Computed values

When Ca<sub>3</sub>MgCdAl (I4/mmm) is calculated with HSE06, the formation energy from the elements is -0.19 eV per atom.
When ScNbO<sub>4</sub> (scandium niobate) (Cmc2<sub>1</sub>) (+1.6% biaxial strain in the (001) plane) is calculated with PBEsol, the strain energy E<sub>s</sub> is 5.564 meV/atom and the mean in-plane stress σ<sub>∥</sub> (positive = tensile) is 4.364 GPa.
We ran HSE06 on A15 V3Pt (Pm-3n) (+0.8% biaxial strain in the (001) plane) (remark: without LO-TO splitting) and found that its ω<sub>max</sub>(Γ) is 284 1/cm.
When AgGeTaO<sub>5</sub> (C2/c) is calculated with DSH+SOC, the computed band gap is 5.28 eV.
When YAgGe (P63mc) is calculated with r2SCAN (remark: without LO-TO splitting), the ω<sub>max</sub>(Γ) is 199 1/cm.
When TlInS (Cmcm) is calculated with vdW-DF3-opt1 (remark: doubtful: it includes the strain energy of another functional's geometry), the formation energy from the elements is -0.40 eV per atom.
When Cd3MgSe2Te2 (P3m1) is calculated with r2SCAN, the harmonic average of the effective mass of holes over crystal directions is 0.341 mₑ.
We ran r2SCAN+rVV10 on VClBr<sub>3</sub> (Pmn2<sub>1</sub>) and found that its total magnetic moment per atom is 0.20 μ_B/atom.
When NaAlAsH (P6<sub>3</sub>mc) is calculated with DD-PBE0, the computed band gap is 3.07 eV.
We ran LDA on chalcopyrite magnesium germanium phosphide and found that its computed band gap is 1.25 eV. In the lab, MgGeP2 (sphalerite, F-43m) shows a band gap of 2.0 eV.
We ran HSE06 on CaMnCr<sub>4</sub>Se<sub>8</sub> (F-43m) (-1% uniaxial strain along [111]) and found that its atomic volume is 23.0 Å³/atom.
When N<sub>2</sub>SeS<sub>2</sub>O<sub>2</sub> (C2/c) (at 0.5 GPa) is calculated with HSE06+D3(BJ), the atomic volume is 17.2 Å³/atom.